First-principles data

We ran SOGGA on a thin film exposing the (010) face of BaIr2Sn2 (about 12 Å thick (on the ordered crystal's own axes)) and found that its density of states within about 0.2 eV of the Fermi level is 0.544 states/eV per atom.
When a (100) slab of La5Ir2Zn5 [C2/m] (5.7 Å film) is calculated with r2SCAN meta-GGA, the density of states within about 0.2 eV of the Fermi level is 0.689 states/eV per atom.
We ran SCAN+rVV10 on a (10-10) slab of Mg3Ir2RhIn3 [P-62m] (19.9 Å film) and found that its density of states within about 0.2 eV of the Fermi level is 0.401 states/eV per atom.
We ran HSE12s on a (100) slab of PtAl3 [Pnma] (3.4 Å film) and found that its density of states within about 0.2 eV of the Fermi level is 0.391 states/eV per atom.